DFT results

transition-state theory with Eckart tunneling on r2SCAN-D4//ωB97X-D3(BJ) predicts that the bimolecular gas-phase exchange RhCl(CO)<sub>2</sub> + SiH(CH<sub>3</sub>)<sub>3</sub> → RhH(CO)<sub>2</sub> + SiCl(CH<sub>3</sub>)<sub>3</sub> (remark: not checked against measurements; overstated, as the saddle lies below the reactants) has a log10 rate constant (cm3 molecule-1 s-1, 100 °C, high-P limit) of -9.5, a log10 rate constant (cm3 molecule-1 s-1, 200 °C, high-P limit) of -10.0, a log10 rate constant (cm3 molecule-1 s-1, 300 °C, high-P limit) of -10.8 and a log10 rate constant (cm3 molecule-1 s-1, 400 °C, high-P limit) of -11.4.
transition-state theory with Eckart tunneling on CCSD(T)//ωB97X-D3(BJ) predicts that the gas-phase proton-transfer reaction Ga(CH<sub>3</sub>)<sub>3</sub> + CH<sub>3</sub>OH → Ga(CH<sub>3</sub>O)(CH<sub>3</sub>)<sub>2</sub> + CH<sub>4</sub> (remark: the same calculation in ωB97M-V missed its lab check on rates; its basis overbinds saddles with such heavy atoms, so the barrier is probably too low) has a log10 rate constant (cm3 molecule-1 s-1, 100 °C, high-P limit) of -18.6, a log10 rate constant (cm3 molecule-1 s-1, 200 °C, high-P limit) of -17.7, a log10 rate constant (cm3 molecule-1 s-1, 300 °C, high-P limit) of -17.0 and a log10 rate constant (cm3 molecule-1 s-1, 400 °C, high-P limit) of -16.5.
transition-state theory with Eckart tunneling on PW6B95-D3(BJ)//ωB97X-D3(BJ) gives the gas-phase reaction HfCpCl3 + SiH(NH2)3 → HfHCpCl2 + SiCl(NH2)3 (second reactant: a molecular model of a hydride on nitride; surface modeled: silicon nitride) (remark: not checked against measurements; another of the model's groups binds in the highest saddle, which may lie too low) a log10 rate constant (cm3 molecule-1 s-1, 100 °C, high-P limit) of -20.6, a log10 rate constant (cm3 molecule-1 s-1, 200 °C, high-P limit) of -18.5, a log10 rate constant (cm3 molecule-1 s-1, 300 °C, high-P limit) of -17.9 and a log10 rate constant (cm3 molecule-1 s-1, 400 °C, high-P limit) of -17.8.
transition-state theory with Eckart tunneling on PW6B95-D3(BJ)//ωB97X-D3(BJ) predicts that the gas-phase oxidative addition Ru(C2H5)Cp(CO) + HI → RuH(C2H5)CpI(CO) (remark: the same calculation in ωB97M-V missed its lab check on rates; may be far slower at low pressure) has a log10 rate constant (cm3 molecule-1 s-1, 100 °C, high-P limit) of -15.6, a log10 rate constant (cm3 molecule-1 s-1, 200 °C, high-P limit) of -15.1, a log10 rate constant (cm3 molecule-1 s-1, 300 °C, high-P limit) of -14.7 and a log10 rate constant (cm3 molecule-1 s-1, 400 °C, high-P limit) of -14.4.
transition-state theory with Eckart tunneling on PBE0-D3(BJ)//ωB97X-D3(BJ) predicts that the gas-phase abstraction SiH(N(CH3)2)3 + OH → Si(N(CH3)2)3 + H2O (remark: overstated, as the saddle lies below the reactants) has a log10 rate constant (cm3 molecule-1 s-1, 100 °C, high-P limit) of -10.0, a log10 rate constant (cm3 molecule-1 s-1, 200 °C, high-P limit) of -10.6, a log10 rate constant (cm3 molecule-1 s-1, 300 °C, high-P limit) of -10.9 and a log10 rate constant (cm3 molecule-1 s-1, 400 °C, high-P limit) of -11.1.
transition-state theory with Eckart tunneling on PW6B95-D3(BJ)//ωB97X-D3(BJ) predicts that the bimolecular gas-phase abstraction step OH + Zn(C<sub>2</sub>H<sub>5</sub>)<sub>2</sub> → H<sub>2</sub>O + Zn(CH<sub>3</sub>CH)(C<sub>2</sub>H<sub>5</sub>) (remark: in ωB97M-V at 300 °C it's limited by collisions, so only an upper bound; overstated, as the saddle lies below the reactants) has a log10 rate constant (cm3 molecule-1 s-1, 100 °C, high-P limit) of -9.2, a log10 rate constant (cm3 molecule-1 s-1, 200 °C, high-P limit) of -9.2, a log10 rate constant (cm3 molecule-1 s-1, 300 °C, high-P limit) of -9.2 and a log10 rate constant (cm3 molecule-1 s-1, 400 °C, high-P limit) of -9.3.
transition-state theory with Eckart tunneling on r2SCAN-D4//ωB97X-D3(BJ) gives the gas-phase protolysis Ru(C2H5)Cp(CO)2 + HCOOH → Ru(HCOO)Cp(CO)2 + C2H6 (remark: the same calculation in ωB97M-V missed its lab check on rates; one step's saddle wasn't found in DFT) a log10 rate constant (cm3 molecule-1 s-1, 100 °C, high-P limit) of -28.7, a log10 rate constant (cm3 molecule-1 s-1, 200 °C, high-P limit) of -25.8, a log10 rate constant (cm3 molecule-1 s-1, 300 °C, high-P limit) of -23.9 and a log10 rate constant (cm3 molecule-1 s-1, 400 °C, high-P limit) of -22.5.
transition-state theory with Eckart tunneling on r2SCAN-D4//ωB97X-D3(BJ) predicts that the bimolecular gas-phase exchange SiH(CH<sub>3</sub>)<sub>3</sub> + Zn(C<sub>2</sub>H<sub>5</sub>)<sub>2</sub> → SiH(CH<sub>2</sub>CH<sub>3</sub>)(CH<sub>3</sub>)<sub>2</sub> + Zn(C<sub>2</sub>H<sub>5</sub>)(CH<sub>3</sub>) (remark: not checked against measurements) has a log10 rate constant (cm3 molecule-1 s-1, 100 °C, high-P limit) of -40.6, a log10 rate constant (cm3 molecule-1 s-1, 200 °C, high-P limit) of -35.3, a log10 rate constant (cm3 molecule-1 s-1, 300 °C, high-P limit) of -31.8 and a log10 rate constant (cm3 molecule-1 s-1, 400 °C, high-P limit) of -29.3.
transition-state theory with Eckart tunneling on CCSD(T)//ωB97X-D3(BJ) predicts that the gas-phase reaction HfCl4 + HOSiH2OSiH2OH → Hf(OSiH2OSiH2OH)Cl3 + HCl (second reactant: a molecular model of a pair of neighbouring silanols; surface modeled: silica) (remark: not checked against measurements; a proton relay through the neighboring OH wasn't searched, and can be far lower; another of the model's groups binds in the highest saddle, which may lie too low; overstated, as the saddle lies below the reactants; its basis overbinds saddles with such heavy atoms, so the barrier is probably too low) has a log10 rate constant (cm3 molecule-1 s-1, 100 °C, high-P limit) of -9.6, a log10 rate constant (cm3 molecule-1 s-1, 200 °C, high-P limit) of -9.7, a log10 rate constant (cm3 molecule-1 s-1, 300 °C, high-P limit) of -10.3 and a log10 rate constant (cm3 molecule-1 s-1, 400 °C, high-P limit) of -11.1.
transition-state theory with Eckart tunneling on PBE0-D3(BJ)//ωB97X-D3(BJ) (ωB97X-V for some structures) gives the gas-phase reaction MoO2Br2 + Si(NH2)4 → MoO(NHSi(NH2)3)(OH)Br2 (second reactant: a molecular model of an amino group; surface modeled: silicon nitride) (remark: not checked against measurements; another of the model's groups binds in the highest saddle, which may lie too low) a log10 rate constant (cm3 molecule-1 s-1, 100 °C, high-P limit) of -22.1, a log10 rate constant (cm3 molecule-1 s-1, 200 °C, high-P limit) of -20.8, a log10 rate constant (cm3 molecule-1 s-1, 300 °C, high-P limit) of -19.9 and a log10 rate constant (cm3 molecule-1 s-1, 400 °C, high-P limit) of -19.3.
transition-state theory with Eckart tunneling on ωB97M-V//ωB97X-D3(BJ) gives the gas-phase reaction WCl5 + SiH(NH2)3 → WHCl4 + SiCl(NH2)3 (second reactant: a molecular model of a hydride on nitride; surface modeled: silicon nitride) (remark: not checked against measurements; another of the model's groups binds in the highest saddle, which may lie too low; overstated, as the saddle lies below the reactants; strong spin-orbit coupling is left out) a log10 rate constant (cm3 molecule-1 s-1, 100 °C, high-P limit) of -17.9, a log10 rate constant (cm3 molecule-1 s-1, 200 °C, high-P limit) of -17.6, a log10 rate constant (cm3 molecule-1 s-1, 300 °C, high-P limit) of -17.4 and a log10 rate constant (cm3 molecule-1 s-1, 400 °C, high-P limit) of -17.2.
transition-state theory with Eckart tunneling on r2SCAN-D4//ωB97X-D3(BJ) predicts that the gas-phase reaction HfCpCl3 + Si(OCH3)(OSiH3)3 → Hf(CH3O)CpCl2 + SiCl(OSiH3)3 (second reactant: a molecular model of a methoxy group; surface modeled: silica) (remark: not checked against measurements; another of the model's groups binds in the highest saddle, which may lie too low) has a log10 rate constant (cm3 molecule-1 s-1, 100 °C, high-P limit) of -27.0, a log10 rate constant (cm3 molecule-1 s-1, 200 °C, high-P limit) of -25.3, a log10 rate constant (cm3 molecule-1 s-1, 300 °C, high-P limit) of -24.1 and a log10 rate constant (cm3 molecule-1 s-1, 400 °C, high-P limit) of -23.2.